Simulation summary

Formula  Symmetry  System  Theory  Remark  Result
cassiterite (O2Sn)  -  Rh-for-Sn substitution  DD-RSH-CAM  -  shortest Rh–O separation, defect charge +2 1.92 angstrom; displacement of Rh from the lattice site in charge state +2 0.11 angstrom; shortest Rh–O separation, defect charge +1 1.94 angstrom; displacement of Rh from the lattice site in charge state +1 0.00 angstrom; shortest Rh–O separation, defect charge 0 1.98 angstrom; displacement of Rh from the lattice site in charge state 0 0.00 angstrom
strained Si0.5Ge0.5(001)-(2×1):H, lattice-matched in plane to Si (strain −2.0%)  -  reaction GeH4(g) + H* → GeH3* + H2(g) (exchange with a surface group; the molecule's Ge atom gives one of its own H atoms to the leaving group, and takes the surface's) at a surface Si atom, 2.36 nm² slab cell  RPBE//r2SCAN+rVV10  not checked against measurements; one random arrangement of the alloy  precursor-state adsorption energy before reaction (negative = bound) 0.18 eV; E(separated products) − E(separated reactants) -0.10 eV; reaction energy from separated reactants to adsorbed products, before desorption 0.00 eV; ΔE_des of the gaseous product -0.10 eV
amorphous InGaO_x (In/Ga = 1/5)  -  Ga atom (bonded to 5 O; 3.88 Å from the defect) at an O vacancy holding one H (charge +1; as H on metal; the missing O was bonded to 3 Ga; nearest metals Ga at 2.0 Å, Ga at 2.2 Å, Ga at 2.7 Å, Ga at 3.0 Å and Ga at 3.3 Å)  r2SCAN  not checked against measurements; a learned potential made the glass; includes a lasting rearrangement of the glass; without the cell's charged background, about 0.2 eV higher per unit of positive charge; with the core hole its sign may differ  initial-state Ga 1s binding energy relative to the average for gallium in the defect-free film 0.73 eV; initial-state Ga 1s core-level binding energy shift relative to the same atom in the defect-free structure 0.55 eV
Si  -  S–N complex (S(Si)–N(i)), M_tot = 0 μ_B at q = +1, M_tot = 1 μ_B at q = 0  r2SCAN  depends on the cell's size; such energies were too low in their lab check  vertical emission energy for radiative hole capture at charge state 0 0.73 eV; vertical absorption energy for exciting a valence band electron to the defect at charge +1 0.77 eV
gaseous Al(iPr)3  -  name: triisopropylaluminium  ωB97M-V without VV10//ωB97X-D3(BJ)  -  dipole moment 0.16 D
hexagonal Co  No. 194  interstitial O atom, FM order, P_O2 = 1 bar, formation of compound phases not considered  r2SCAN on rescaled RPBE geometries  the same calculation in RPBE missed its lab check on heats of solution; this functional tends to overestimate metals' moments  log₁₀ solubility of O (O/host atomic ratio) at 400 °C -2.3; log₁₀ solubility of O (O/host atomic ratio) at 800 °C -3.1
the reaction Rh(acac)(cod)* → Rh(cyclo[CH2CH2CHCHCH2CHCHCH])(acac)* + H* on Rh(211)  -  acac: acetylacetonate, cod: 1,5-cyclooctadiene  harmonic transition-state theory on rev-vdW-DF2  this method missed its lab check on barriers  log10 k_fwd (s⁻¹) at 200 °C 8.7; log10 k_fwd (s⁻¹) at 300 °C 9.5; log10 k_fwd (s⁻¹) at 400 °C 10.1; common logarithm of the rate constant of the back reaction in s⁻¹ per site, at 300 °C and unit coverages -4.9; log10 of the reaction probability per incident gas molecule at 300 °C 0.0
amorphous InZnO_x (In/Zn = 1/3)  -  O atom (neighbours Zn at 1.94 Å (which has 3 O), Zn at 2.06 Å (4 O), In at 2.11 Å (5 O), In at 2.22 Å (5 O); 2.9 Å from the defect) at an O vacancy (charge +1; the missing O was bonded to 1 In and 3 Zn; nearest metals Zn at 1.9 Å, Zn at 2.0 Å, Zn at 2.4 Å, In at 2.6 Å and Zn at 3.1 Å)  r2SCAN  a learned potential made the glass; it may ionize in a larger cell; this form is never the stable one in HSE06  s-projected atomic spin population (PAW sphere) 0.005 electrons; p-projected spin density integrated over the atomic PAW sphere 0.028 electrons
a Si vacancy near the interface of SiO2 on Si(001) (model 3)  -  4.8 Å into the Si from interface 2, at a site bonded to 4 Si  TASK  one site in one model; a nearby site is lower; a lower state of another sort isn't counted; not converged with the cell's size; the same calculation in HSE06 missed its lab check  effective correlation energy U_eff at charge state +1 0.22 eV
Ti3AlC(001)/a-HfO2/Ti3AlC(001) stack  -  O atom (bonded to 1 Al at 1.87 Å and 2 Hf at 2.10 to 2.11 Å; bonded to the added Al; 2.0 Å into the amorphous HfO2 from the electrode's outer plane) at Al on Ti's site (in the electrode's outer plane) in a stack  LAK ΔSCF on r2SCAN geometries  atoms' shifts narrowly missed their lab check; one small model of the interface; the stack's own moments are left out; the shift's zero is unsure by a few tenths of an eV  O 1s core-level shift (CLS) referenced to the average binding energy 3 to 5.5 Å from the metal in amorphous HfO2 with the defect absent -0.02 eV
In2O3 (amorphous)  -  In atom (bonded to 5 O at 2.04 to 2.28 Å), no defects, quench #2  LAK on r2SCAN geometries  such values missed their lab check, which had only other elements; a learned potential made the glass  indium-115 quadrupolar coupling C_Q -200 MHz
GaP  -  interstitial Co atom  HSE06  a lower state may be missing; this method missed its lab check on levels  ZPL position for hole capture by a center of charge 0 1.85 eV; E_rel (h⁺ capture at q = 0) 0.54 eV; emission maximum assuming radiative hole capture by a center of charge 0 1.31 eV; emission FWHM at 300 K for hole capture in charge state 0 0.40 eV